Q: What does rev-vdW-DF2 give for two MoSSe layers in AbA AbA stacking, the top one Se-Mo-S and the bottom one S-Mo-Se from below (strain: -2% biaxial, stacking order: bottom → top, anions: uppercase) (remark: not checked against measurements; sensitive to the choice of valence shells)?
A: The relative energy with respect to AbA BcB stacking is 62.43 meV per unit cell and the interlayer spacing d (between the facing atomic planes) is 3.796 Å.

Task: estimate the r2SCAN+rVV10 result for a parallel bilayer of H-WTe2 in AbA AbA stacking (bottom-up stacking notation, uppercase anions) (remark: not checked against measurements).
Answer: relative energy with respect to AbA BcB stacking 81.15 meV per unit cell and interlayer spacing d (between the facing atomic planes) 4.264 Å